- Mg₄Ag₅Bi(110) in No. 123, 9.5 Å film: HISS work function 3.99 eV
- BaPdAgZn(112̄0) in No. 160, 6.7 Å film: r2SCAN+D3(BJ)-ATM surface energy 0.87 J/m²
- Cd₄MnSe₄Te in No. 82, neutral Se vacancy defect, 30-atom cell, from the pure elements: DFT-PBEsol defect formation energy 2.76 eV
- Ba₂CdZnO₂S₂ in No. 156, neutral O vacancy defect (next to 1 Cd), 32-atom cell: DFT-PBEsol calculated gap between filled and empty levels 0.807 eV
- Fe₂Ni₅ in No. 12: EAM (force field) lowest optical phonon at the zone centre (negative if imaginary) 158.2 cm⁻¹
- UO₂F₂ in No. 166, 2D form, 3 layers: r2SCAN+rVV10+SOC cleavage energy 0.22 J/m²
- Ti₃TaW₄(010) in No. 35, 9.0 Å film: DFT-r2SCAN surface energy 2.72 J/m²
- chalcopyrite AgAlTe₂, Cr substituting for Ag, 1 in 8: DFT-r2SCAN substitution energy 0.48 eV
- Hf₃Ta₂S₂Se₈ in No. 8, 2D form, 1 layer: rVV10 work function 5.33 eV
- CoPt₂Ni₃(101̄0) in No. 164, 6.8 Å film: DFT-r2SCAN net moment 0.90 μB per atom
- Zn6S5Se in P1, neutral S interstitial, 36-atom cell: DFT-HSE06 calculated widest gap near the Fermi level 2.512 eV, calculated gap between filled and empty levels 2.512 eV
- MgPbSnS3 in P3m1, neutral Pb vacancy, 24-atom cell, from the pure elements: DFT-PBEsol defect formation energy 0.95 eV